compound & symmetry & case & functional & remark & result \\
\hline
ordered Ta0.5Nb0.5Mo & Cmm2, orthorhombic & (100) face, thickness t = 9.5 Å & HSE12s+SOC & - & electronic density of states near the Fermi level (within about 0.2 eV) 0.770 states/eV per atom \\
V2AlC & R3m & (11-20) surface, 4.3 Å film & DFT-HSE06 & doubtful: it includes the strain energy of another functional's geometry & specific surface energy 2.7 J/m² \\
Fe4Ir intermetallic & I4/m, tetragonal & (110) face, thickness t = 4.6 Å & DFT-HSE06 & - & calculated band gap Eg 0.0 eV \\
TiCu2Al intermetallic & P63/mmc, hexagonal & (10-10) face, thickness t = 10.6 Å & DFT-r2SCAN & - & mean nearest-neighbor separation 2.456 Å; vertical distance between the film's topmost and bottommost nuclei 9.193 Å; shortest interatomic distance 2.361 Å \\
La4FeCo3Sn4N4 & I-42m, tetragonal & - & MACE-MPA-0 (machine-learned potential) & - & transverse sound velocity vt of the polycrystalline aggregate 1.602 km s⁻¹; elastic Debye temperature θD 206.0 K \\
Sc2RuIr intermetallic & Fm-3m, cubic & (110) face, thickness t = 9.0 Å & DFT-HSE06 & - & work function Φ 4.1 eV \\
YHBrI & P-3m1, trigonal & isolated sheet, 1-layer & HSE06+D3 & - & thickness t measured between outermost atomic centres 4.002 Å; unit-cell parameter a 3.903 Å \\
Pd2AsTe & P-6m2, hexagonal & (11-20) face, thickness t = 6.0 Å & DFT-r2SCAN & - & work function Φ 4.9 eV \\
GeSiN2O & Cc, monoclinic & gallium substituting for silicon, 25% Ga doping & DFT-r2SCAN & - & R at 589 nm 7.777 %; n at 589 nm 1.764; extinction coefficient at 589 nm 0.106; n at 193 nm 2.345; extinction coefficient at 193 nm 0.467 \\
PdBr3 (palladium bromide) & C2/m, monoclinic & isolated sheet, thickness of 2 layers & r2SCAN+D3(BJ) & doubtful: the cells may differ in a second way, such as a distortion that only some of them made, so their differences needn't come from the stated change & electronic density of states near the Fermi level (within about 0.2 eV) 0.806 states/eV per atom \\
SrAu3Ag2 intermetallic & P6/mmm, hexagonal & neutral strontium vacancy, 36-atom supercell, elemental reference states & MACE-MPA-0 (machine-learned potential) & - & ΔEf 2.5 eV \\
WPtAu intermetallic & P4/nmm, tetragonal & (001) face, thickness t = 12.3 Å & DFT-r2SCAN & doubtful & work function Φ 5.1 eV \\
Ag8In3 & C2/m & (100) surface, 9.0 Å film & DFT-r2SCAN & - & mean nearest-neighbor separation 2.865 Å; vertical distance between the film's topmost and bottommost nuclei 8.162 Å; shortest interatomic distance 2.793 Å \\
Rb2CoSe2 (rubidium cobalt selenide) & Ibam, orthorhombic & iron substituting for cobalt, 1/6 substitution & DFT-HSE06 & not the ground state & calculated largest energy gap near the Fermi level 2.365 eV; calculated HOMO-LUMO energy gap ΔEHL 2.365 eV; net magnetic moment of the simulation cell (spin only) 19 μB; maximum site-projected spin moment 3.630 μB \\
Ti5Ru3 intermetallic & - & thin (110)-oriented layer, around 9 angstroms thick, outermost ruthenium swapped out for iron & HISS & - & calculated band gap Eg 0.0 eV \\
KSe & P-62m & Rb substituting for K (site 1 of 2), 1 in 18 & DFT-r2SCAN & - & unit-cell parameter a 8.949 Å; c lattice constant 6.057 Å; average distance from the dopant site to its 6 nearest neighbors 3.388 Å; ΔV_atom/V_atom 0.747 % \\